Calculations on Ir on Ga's site in beta-Ga2O3 (space group C2/m) (charge +1, spin 1/2, on the Ga site with 6 O at a mean 2.00 Å, about Cs symmetry, nucleus: Ga with 6 O at 1.91 to 2.14 Å, 3.13 Å from the atom with the most spin, mean of 2 alike) with r²SCAN on HSE06 geometries (remark: the isotropic part lacks core polarization; in a test radical the isotropic part was over 25% off the all-electron value) yield a gallium-69 contact hyperfine constant of 25.2 MHz and an axial hyperfine coupling constant b of ⁶⁹Ga (with A∥ = a + 2b) of 1.25 MHz.
With r²SCAN, we obtain for an O atom (bonded to 3 In and 2 Zn; 3.55 Å from the defect) at interstitial H (charge +1; as a hydroxyl; nearest metals Ga at 2.6 Å, In at 2.6 Å, In at 2.8 Å, In at 3.0 Å and In at 3.3 Å) in non-crystalline In–Ga–Zn oxide with [In]:[Ga]:[Zn] = 4:1:1 (remark: not checked against measurements; a learned potential made the glass; the structure isn't a minimum in HSE06; includes a lasting rearrangement of the glass; without the cell's charged background, about 0.2 eV higher per unit of positive charge; with the core hole its sign may differ) an initial-state O 1s core-level binding energy shift relative to the O average in the defect-free film of 0.10 eV and a defect-induced initial-state shift in the O 1s binding energy of the same atom of 0.15 eV.
With harmonic transition-state theory on RPBE//rev-vdW-DF2, we obtain for the surface dissociation step CHNC(CH3)NCH* + * → CHNC(CH3)NC* + H* on Al/Ru-terminated RuAl(110) a base-10 logarithm of the forward reaction rate constant in s⁻¹ at 200 °C of 12.5, a base-10 logarithm of the forward reaction rate constant in s⁻¹ at 300 °C of 12.6, a base-10 logarithm of the forward reaction rate constant in s⁻¹ at 400 °C of 12.7 and a log10 kb (s⁻¹ per site, unit coverages) at 300 °C of 4.6.
With r²SCAN, we obtain for V diffusion along the Σ7 (21-30)[0001] symmetric tilt grain boundary in hcp Ru (remark: this method missed its lab check) an Em of the V–vacancy complex on Ru sites, ∥ [0001] of 1.45 eV, an Em of the V–vacancy complex on Ru sites, ∥ [4-510] of 2.30 eV and an energy barrier for V interstitial or interstitialcy migration along [0001] of 0.96 eV.
With LC-ωPBE, we obtain for a Si dangling bond (backed by two Si and one O) near the interface of HfO2 on Si(001) (0.4 Å into the Si from interface 1, the upper (001) face of Si against HfO2, total charge 0, reaction: Si• + HCl → Si-Cl + H) (remark: one path at one site in one model; the released atom ends up bonded, not free; an end point may not be fully relaxed; the path dips below its end; the products have a lower arrangement; not checked against measurements) an EFS − E(DB⁰) − E(HCl, gas) of 0.42 eV.
With r²SCAN, we obtain for the recoil ejection of HfF5 from the surface of rearranged form of amorphous HfO2 with F, then modified (added HF: 6.7 per nm²) (outward-normal kick to the whole HfF5 group incl. shared ligands, 2 Hf-F and 3 F-Hf bonds to the surface, Hf 1.62 Å below the highest atom, 1.19 nm² cell, 0 K) (remark: a learned potential made the glass) a ⟨d(Hf-F)⟩ to the surface before the kick of 2.11 Å, a ⟨d(F-Hf)⟩ to the surface before the kick of 2.12 Å, a pre-kick mean Hf-F bond length in the group of 2.04 Å, an initial net Bader charge of the group of -0.82 e, an initial Bader charge of the Hf recoil atom of 2.78 e and a mean Bader charge on the bonded F neighbors before the kick of -0.75 e.
Calculations on the band of the bend of NH bonded to Al and Hf (mixed with the antisymmetric Hf-N stretch of NH2 bonded to Hf; the lower in wavenumber of 2 such; one mode per cell) at the reacting site after the step N-H* + N-Hf(NH2)3* → (N)2Hf(NH2)2* + NH3 (earlier: HfCl4 binds at N-H and loses Cl as HCl, then NH3 replaces the grafted group's Cl with NH2, releasing HCl (three times)) on AlN(10-10), with one NH2 on each top Al and one H on each top N (0.9 nm² cell) with GGA-PBEsol (remark: not checked against measurements; the product may have lower forms) yield an out-of-plane IR intensity per cell of 0.7 km/mol.
Calculations on an In atom (bonded to 6 O; 3.99 Å from the defect) at an O vacancy holding one H (charge -1; as H on metal; the missing O was bonded to 4 In; nearest metals In at 1.9 Å, In at 2.0 Å, In at 2.3 Å, In at 2.9 Å and Zn at 3.7 Å) in amorphous In-Zn oxide (In:Zn = 5:1) with HSE06 on r²SCAN geometries (remark: such values missed their lab check, which had only other elements; a learned potential made the glass; it may ionize in a larger cell; metals trap two of the electrons, and in HSE06 such forms are almost never as stable as charge +1) yield a QCC C_Q for In-115 of 118 MHz.
With HSE06 ΔSCF on r²SCAN geometries, we obtain for a Ga atom (with a share of the trapped electrons; neighbours O at 1.82, 1.85, 1.90 and 1.91 Å; nearest metal Ga at 2.80 Å; 2.4 Å from the defect) at an O vacancy (charge 0; the missing O was bonded to 3 Ga; nearest metals Ga at 1.5 Å, Ga at 1.8 Å, Ga at 2.4 Å, Zn at 3.2 Å and Ga at 3.5 Å) in amorphous gallium zinc oxide with an atomic Ga:Zn ratio of 5:1 (remark: not checked against measurements; a learned potential made the glass) a XPS chemical shift ΔEb of the Ga 2p level relative to its mean in the defect-free film of 0.04 eV.
With RPBE, we obtain for a N3≡Ga• dangling bond near the SiO2/GaN polar-face interfaces (0.7 Å into the GaN from interface 1, the Ga face, (0001), of GaN against SiO2, total charge 0, reaction: among the atoms of Ga-H + H′2, a step that breaks Ga-O, Ga-H and H-H and forms Ga-H and H-H) (remark: one path at one site in one model; the products have a lower arrangement; not checked against measurements) an EFS − EIS of 0.69 eV.
With rev-vdW-DF2, we obtain for Cu(dmap) adsorbed on Al/Cu-terminated θ-CuAl2(101) (dmap: 1-dimethylamino-2-propoxide) (remark: this method missed its lab check) a formation energy relative to Cu(s), CH4(g), H2O(g), NH3(g) and H2(g) of 2.56 eV.
With r²SCAN+rVV10, we obtain for a surface Ta atom (bonded to 5 N, and to In of the adsorbate; 0.7 Å below the adsorbate-free surface's top heavy atom) beside reacted InCl3 (split into Cl2In (on Ta) and Cl (on Ta)) on clean (100) facet of the cubic polymorph of TaN (distorted structure) (adsorption density 0.65 nm⁻²) (remark: the thin slab distorts; the surface is metastable, as it has a lower form; other products may be lower) a shortest Ta–N bond length of 2.16 Å, a maximum Ta–N bond length of 2.30 Å and a Ta–In(ads) bond length of 3.13 Å.